Calculations on interstitial H in amorphous InGaZnO4 of low density (4.75 g/cm³) (Fermi level at the conduction band minimum, against ½H2) with DD-PBE0 (remark: a learned potential made the glass; the activation energy is too high, to judge by measurements) yield a σ(E_f,min + Em,LR) over samples, q = +1 of 0.10 eV.
With DD-PBE0, we obtain for an O vacancy in amorphous In-Ga oxide (In:Ga = 2:1) (Fermi level at the conduction band minimum, against ½O2) (remark: a learned potential made the glass; not checked against measurements) a σ(E_f,min + Em,LR) over samples, q = +2 of 0.34 eV.